Computed values

DFT-PBEsol gives Pt5Al in P4/mmm an average DOS within approximately ±0.2 eV of the Fermi level of 1.132 states/eV per atom.

DFT-r2SCAN gives a (001)-oriented UMoC2 surface in Pnma (d_slab = 5.5 Å) a surface formation energy of 3.09 J/m2.